First-principles data

r²SCAN predicts that the (010) surface of strontium silver chromium telluride (SrAgCrTe3) (P21/m, no. 11) (4.2 Å thick film) has a mean nearest-neighbor separation of 2.785 Å, a film thickness t from the outermost nuclear positions of 3.401 Å and a closest atom–atom distance of 2.624 Å.

r²SCAN gives the (010) surface of iridium palladium silicide (IrPdSi2) (Pmc21, no. 26) (12.1 Å thick film) a mean nearest-neighbor separation of 2.402 Å, a film thickness t from the outermost nuclear positions of 11.06 Å and a closest atom–atom distance of 2.373 Å.

r²SCAN predicts that intermetallic MgPdGa(010) (Pnma, no. 62) (8.3 Å thick film) has a mean nearest-neighbor separation of 2.580 Å, a film thickness t from the outermost nuclear positions of 6.467 Å and a closest atom–atom distance of 2.493 Å.

GGA-PBEsol gives NaCdPS4(100) (I-4, no. 82) (9.6 Å thick film) a mean nearest-neighbor separation of 2.202 Å, a film thickness t from the outermost nuclear positions of 8.633 Å and a closest atom–atom distance of 1.975 Å.